Computed values

compound  space group  system  theory  remark  result
Cd3 Mg3 Se1 Te5  P3m1  +1.5% shear strain between [11-20] and [1-100]  PBE  -  hole mass (harmonic mean over directions) 0.328 m_e; energy relative to the unstrained cell 0.308 meV/atom; shear stress 0.188 GPa
MoW3S8  Imm2  -  PBE+D3(BJ)  -  hole mass (harmonic mean over directions) 0.659 m_e
Ga2 S1 Se1  P6̄m2  -3.6% biaxial strain in the (0001) plane  LDA  -  hole mass (harmonic mean over directions) 0.343 m_e; energy relative to the unstrained cell 27.36 meV/atom; mean in-plane stress, positive in tension -5.626 GPa
Ga1 O4 Y1 Zn1  R3m  -1.6% biaxial strain in the (10-10) plane  PBE  doubtful  hole mass (harmonic mean over directions) 1.623 m_e